Simulation summary

According to RPBE + transition-state theory with r2SCAN vibrations, the Si vacancy on Nb/Si-terminated C40 NbSi2(11-20) (ideal cut, lowest-energy termination) (remark: the same calculation in r2SCAN missed its lab check on pure metals' adatoms; its lowest form is Si vacancy plus Si on Nb's site plus Nb on Si's site; this ideal face wouldn't be stable in equilibrium) has a log10 D_defect (cm²/s) at 300 °C, ∥ [001] of -16.0, a log₁₀ δD (surface mass transport, cm³/s, 100 °C, along [001], stoichiometric) of -47.4, a log₁₀ δD (surface mass transport, cm³/s, 300 °C, along [001], stoichiometric) of -33.7 and a log₁₀ δD (surface mass transport, cm³/s, 400 °C, along [001], stoichiometric) of -29.8.
According to r2SCAN + transition-state theory with r2SCAN vibrations, a vacant Si site (VSi) in tetragonal dihafnium silicide in I4/mcm (remark: this method missed its lab check on diffusion in compounds; a lower path may exist) has a lg D of the defect itself, ⊥ c, 300 °C, D in cm² s⁻¹ of -55.5.
At the RPBE + transition-state theory with r2SCAN vibrations level, a single Si atom adsorbed on the (001) surface (Hf/Si termination) of C49-structured HfSi2 (bulk-truncated surface) (remark: the same calculation in r2SCAN missed its lab check on pure metals' adatoms; a lower path may exist; this ideal face wouldn't be stable in equilibrium) shows a log10 of the in-plane defect diffusivity perpendicular to [100] in cm²/s at 300 °C of -14.4.
At the RPBE + transition-state theory with r2SCAN vibrations level, the Al self-interstitial (Al(i)) in orthorhombic Ni5Al3 in Cmmm (cell chosen so that a < b) (remark: the same calculation in r2SCAN missed its lab check on diffusion in compounds; its lowest form is Al on Ni's site plus Ni interstitial; a lower path may exist) shows a base-10 logarithm of the b-axis defect diffusivity in cm²/s at 300 °C of -13.3.
At the RPBE + transition-state theory with r2SCAN vibrations level, Ru vacancy in Ru2Si in Pnma (remark: the same calculation in r2SCAN missed its lab check on diffusion in compounds) shows a log10(D_defect,c / cm² s⁻¹) at 300 °C of -16.1.
At the r2SCAN + transition-state theory with r2SCAN vibrations level, surface V_Rh on RhSi(010) (MnP prototype, Rh/Si termination) (bulk-truncated surface) (remark: this method missed its lab check on pure metals' adatoms) shows a log10 D_defect (cm²/s) at 300 °C, ∥ [100] of -9.7, a log₁₀ δD (surface mass transport, cm³/s, 100 °C, along [100], stoichiometric) of -32.3, a log₁₀ δD (surface mass transport, cm³/s, 300 °C, along [100], stoichiometric) of -23.7 and a log₁₀ δD (surface mass transport, cm³/s, 400 °C, along [100], stoichiometric) of -21.3.
At the r2SCAN + transition-state theory with r2SCAN vibrations level, the Ni adatom on Al/Ni-terminated D513 Ni2Al3(01-11) (non-reconstructed surface, lowest-γ termination) (remark: this method missed its lab check on pure metals' adatoms; a lower form of the defect may exist; uses lower magnetic states in which it wasn't relaxed; this ideal face wouldn't be stable in equilibrium) shows a log10 D_defect (cm²/s) at 300 °C, ∥ [100] of -12.5, a log₁₀ δD (surface mass transport, cm³/s, 100 °C, along [100], stoichiometric) of -43.5, a log₁₀ δD (surface mass transport, cm³/s, 300 °C, along [100], stoichiometric) of -31.8 and a log₁₀ δD (surface mass transport, cm³/s, 400 °C, along [100], stoichiometric) of -28.5.
At the PBEsol + transition-state theory with r2SCAN vibrations level, a single Au adatom on P21/m AuAl(10-1) with mixed Al/Au termination (ideal bulk cut, most stable termination, unit cell with β = 92°) (remark: the same calculation in r2SCAN missed its lab check on pure metals' adatoms; may depend on the cell's size; this ideal face wouldn't be stable in equilibrium) shows a log10 D_defect (cm²/s) at 300 °C, ∥ [010] of -3.3.
At the RPBE + transition-state theory with r2SCAN vibrations level, the Cu surface vacancy at the fcc Cu (110) surface (bulk-truncated surface) (remark: the same calculation in r2SCAN missed its lab check on pure metals' adatoms) shows a log10 D_defect (cm²/s) at 300 °C, ∥ [-110] of -7.0, a decimal logarithm of the thickness-weighted surface mass diffusivity δD in cm³/s at 100 °C, [-110] direction of -20.8, a decimal logarithm of the thickness-weighted surface mass diffusivity δD in cm³/s at 300 °C, [-110] direction of -17.0 and a decimal logarithm of the thickness-weighted surface mass diffusivity δD in cm³/s at 400 °C, [-110] direction of -16.0.
At the RPBE + transition-state theory with r2SCAN vibrations level, Al vacancy in Al3Ir in P63/mmc (remark: the same calculation in r2SCAN missed its lab check on diffusion in compounds; the crystal distorts easily, so it may depend on the cell) shows a log10(D_defect,c / cm² s⁻¹) at 300 °C of -9.1.
According to r2SCAN + transition-state theory with r2SCAN vibrations, the Si vacancy on Si-terminated C54 TiSi2(111) (ideal cut, with a the shortest axis and c the longest) (remark: this method missed its lab check on pure metals' adatoms; another, rearranged cut of this plane is lower; the path runs obliquely to this direction) has a log10 of the in-plane defect diffusivity perpendicular to [-110] in cm²/s at 300 °C of -13.1, a base-10 logarithm of the surface mass-transport coefficient δD in cm³ s⁻¹ across [-110] at 100 °C, stoichiometric material of -35.1, a base-10 logarithm of the surface mass-transport coefficient δD in cm³ s⁻¹ across [-110] at 300 °C, stoichiometric material of -26.4 and a base-10 logarithm of the surface mass-transport coefficient δD in cm³ s⁻¹ across [-110] at 400 °C, stoichiometric material of -24.0.
According to r2SCAN + transition-state theory with r2SCAN vibrations, the Al vacancy on Al/Sc-terminated C15 Al2Sc(110) (non-reconstructed surface, lowest-γ termination) (remark: this method missed its lab check on pure metals' adatoms; its lowest form is Al vacancy plus Al on Sc's site plus Sc on Al's site; uses lower magnetic states in which it wasn't relaxed; this ideal face wouldn't be stable in equilibrium) has a log10 D_defect (cm²/s) at 300 °C, ∥ [-110] of -10.4, a log₁₀ δD (surface mass transport, cm³/s, 100 °C, along [-110], stoichiometric) of -33.2, a log₁₀ δD (surface mass transport, cm³/s, 300 °C, along [-110], stoichiometric) of -24.9 and a log₁₀ δD (surface mass transport, cm³/s, 400 °C, along [-110], stoichiometric) of -22.6.
According to PBEsol + transition-state theory with r2SCAN vibrations, Al surface vacancy on CuAl(110) (C2/m, Al-terminated) (ideal bulk cut, most stable termination, unit cell with β = 125°) (remark: the same calculation in r2SCAN missed its lab check on pure metals' adatoms; a lower form of the defect may exist; this ideal face wouldn't be stable in equilibrium; the path runs obliquely to this direction) has a log10 of the in-plane defect diffusivity perpendicular to [1-10] in cm²/s at 300 °C of -6.9, a base-10 logarithm of the surface mass-transport coefficient δD in cm³ s⁻¹ across [1-10] at 100 °C, stoichiometric material of -21.1, a base-10 logarithm of the surface mass-transport coefficient δD in cm³ s⁻¹ across [1-10] at 300 °C, stoichiometric material of -16.9 and a base-10 logarithm of the surface mass-transport coefficient δD in cm³ s⁻¹ across [1-10] at 400 °C, stoichiometric material of -15.7.
According to RPBE + transition-state theory with r2SCAN vibrations, a vacant Si site (VSi) in orthorhombic nickel monosilicide in Pnma (remark: the same calculation in r2SCAN missed its lab check on diffusion in compounds) has a base-10 logarithm of the b-axis defect diffusivity in cm²/s at 300 °C of -10.0.
According to RPBE + transition-state theory with r2SCAN vibrations, a single silicon adatom on the silicon-terminated (112) face of ThSi2-structured LaSi2 (non-reconstructed surface, lowest-γ termination) (remark: the same calculation in r2SCAN missed its lab check on pure metals' adatoms; this ideal face wouldn't be stable in equilibrium) has a log10 of the in-plane defect diffusivity perpendicular to [-110] in cm²/s at 300 °C of -12.0.
According to RPBE + transition-state theory with r2SCAN vibrations, the Ca vacancy on the Ca-terminated C15-Al2Ca(100) surface (non-reconstructed surface, lowest-γ termination) (remark: the same calculation in r2SCAN missed its lab check on pure metals' adatoms; this ideal face wouldn't be stable in equilibrium) has a log₁₀ defect diffusivity (cm²/s) at 300 °C along the slower of two perpendicular in-plane axes of -12.9.